{"compound": "O vacancy with added 2 H near the interface of amorphous Al2O3 on β-Ga2O3(-201)", "system": "within non-crystalline Al2O3, 1.1 Å from interface no. 1", "method": "HISS", "remark": "one site in one model; shallow levels aren't counted; the passivant doesn't stay bonded at the defect; a nearby site is lower; a lower state of another sort isn't counted; includes a wider rearrangement of the stack; its depth differs with its charge", "stable charge with the Fermi level at the VBM of β-Ga2O3 [e]": 4, "stable charge with the Fermi level at the CBM of β-Ga2O3 [e]": 2}